r2SCAN gives a neutral Fe vacancy in Fe1 Mg2 Pd9 in #123 (cell size N_atoms = 48) a density of electronic states g(E) within roughly 0.4 eV on either side of the Fermi level of 0.808 states/eV per atom, a DOS spin polarization near E_F of -19.98 %, a net spin magnetization integrated over the cell of 16.29 μ_B and a maximum local spin moment of 3.591 μ_B.

MACE-MPA-0 (machine-learned potential) gives a Sn substitutional on As in As1 Ni5 Zr1 in #123 (1 of 4 replaced) a ΔE_sub of 1.26 eV.

r2SCAN predicts that Pt2CoNi4Al7 in Pm has a density of 8.294 g/cm3, a mean NN distance of 2.491 angstrom, a unit-cell parameter a of 6.506 angstrom, a cell parameter along the b axis of 2.961 angstrom, a unit-cell edge length c of 9.156 angstrom and an interaxial angle β in the conventional cell of 97.82 degrees.

HSE06 predicts that Sb substituting for S (site 1 of 2) in GaAlS3 in R32 (1 in 24) has a unit-cell parameter a of 6.171 angstrom, a unit-cell edge length c of 16.50 angstrom, an average distance from the impurity site to the 4 nearest atoms of 2.669 angstrom and a ΔV_atom/V_atom of 2.758 %.

r2SCAN predicts that the (100) surface of BaSrGe3 in Cmcm (9.7 Å film) has an electron work function of 3.11 eV.

HSE06 predicts that Nb1 Ni2 in #63 (remark: doubtful: it includes the strain energy of another functional's geometry) has an enthalpy of formation of -0.22 eV/atom.

sX-LDA gives In1 Sb2 Se1(010) in #2 (d_slab = 20.9 Å) a calculated bandgap of 0.97 eV.

HSE06 predicts that Cd2 S2 Te1 Zn1(100) in #44 (d_slab = 6.2 Å) (remark: doubtful: the cells may differ in a second way, such as a distortion that only some of them made, so their differences needn't come from the stated change) has an E_vac − E_VBM of 5.93 eV.